Computed values

- the aqueous cleavage of the Si-N bond of Si(NH2)3-NHSiH3 (a cluster model of silicon nitride) by acid hydrolysis with H3O⁺, 3 further explicit waters, etchant at 1 mol/L, associative path: ωB97M-V/SMD//B3LYP-D4 (remark: this method missed its lab check) Gibbs energy of the seventh transition state relative to the separated reactants (Si-N breaks, 25 °C) -52.8 kJ/mol, Gibbs energy of the product complex relative to the separated reactants (25 °C) -111.2 kJ/mol
- oxidation of the Ge–Ge bond in the germanium cluster model GeF3–GeH3 by HO2⁻ in aqueous solution, 1 M etchant, +3 explicit H2O, multi-step oxidation: ωB97M-V/SMD//B3LYP-D4 (remark: this method missed its lab check; probably too high, as this functional overestimates saddles with a long O-O bond) Gibbs energy of the seventh transition state relative to the separated reactants (Ge-O forms, O-O breaks and H transfer, 25 °C) 23.9 kJ/mol
- Si–O bond cleavage in the silicon oxynitride cluster model SiF3-OSi(NH2)3 by HF2⁻ in aqueous solution, plus 3 explicit H2O, etchant conc. 1 M, proceeding associatively: ωB97M-V/SMD//B3LYP-D4 (remark: this method missed its lab check) Gibbs energy of the seventh transition state relative to the separated reactants (Si-O breaks, 25 °C) -16.3 kJ/mol, Gibbs energy of the product complex relative to the separated reactants (25 °C) -59.0 kJ/mol
- Si–N bond cleavage by H2O, aided by H2PO4⁻(aq), in the Si(NH2)3-NH2 cluster model of silicon nitride, plus 3 explicit H2O, etchant conc. 1 M, proceeding associatively: LC-ωPBE-D3(BJ)/SMD//B3LYP-D4 (remark: this method missed its lab check) Gibbs energy of the seventh transition state relative to the separated reactants (Si-N breaks, 25 °C) -21.4 kJ/mol, Gibbs energy of the product complex relative to the separated reactants (25 °C) -85.3 kJ/mol